Calculated properties

amorphous SiO2 of ordinary density, built by bond switching, reaction Si-O + HBr → Si-Br + H-O of one molecule with one Si-O bond, at one 1.64 Å bond picked for a low transition state, with the attacked Si bonded to 4 O, and the leaving O to 2 Si at an angle of 113° to the bond, in the product / r2SCAN+rVV10 (remark: the glass is a bond-switching model) / leaving-group distance d(Si–O_lg) at the attacked Si 3.51 angstrom / d(Si–Br) between the attacked atom and the Br from the molecule 2.26 angstrom / d(Br_molecule–H_transferred) 2.07 angstrom / distance between the leaving O and the transferred H 0.97 angstrom
borophosphosilicate glass with three B and two P to 14 Si (modelled as Si28B6P4O75), reaction Si-O + HCl → Si-Cl + H-O of one molecule with one Si-O bond, at one 1.62 Å bond picked for a low transition state, with the attacked Si bonded to 4 O, and the leaving O to 2 Si at an angle of 137° to the bond, at the transition state / r2SCAN+rVV10 (remark: the glass is a bond-switching model; a higher saddle may lie on the way) / leaving-group distance d(Si–O_lg) at the attacked Si 1.81 angstrom / d(Si–Cl) between the attacked atom and the Cl from the molecule 2.44 angstrom / d(Cl_molecule–H_transferred) 1.89 angstrom / distance between the leaving O and the transferred H 1.01 angstrom
Y2Si2O7 in non-crystalline form, reaction Si-O + HF → Si-F + H-O of one molecule with one Si-O bond, at one 1.57 Å bond picked for a low transition state, with the attacked Si bonded to 4 O, and the leaving O to 1 Si and 2 Y at angles of 125° and 140° to the bond, with the molecule beside it, before it reacts / r2SCAN+rVV10 (remark: a learned potential made the glass; other bonds change too) / leaving-group distance d(Si–O_lg) at the attacked Si 1.56 angstrom / d(Si–F) between the attacked atom and the F from the molecule 3.16 angstrom / d(F_molecule–H_transferred) 1.00 angstrom / distance between the leaving O and the transferred H 2.36 angstrom
OSG network (SiCOH) of composition Si30C10O55H30 with a third as many CH3 groups as silicon atoms, reaction Si-O + H2S → Si-SH + H-O of one molecule with one Si-O bond, in the pre-reactive complex for attack at Si in 4-fold O coordination, at a typical 1.62 Å bond to a leaving O that links 2 Si at an angle of 136° / r2SCAN+rVV10 (remark: the glass is a bond-switching model) / leaving-group distance d(Si–O_lg) at the attacked Si 1.62 angstrom / d(Si–S) between the attacked atom and the S from the molecule 6.13 angstrom / d(S_molecule–H_transferred) 1.34 angstrom / distance between the leaving O and the transferred H 6.49 angstrom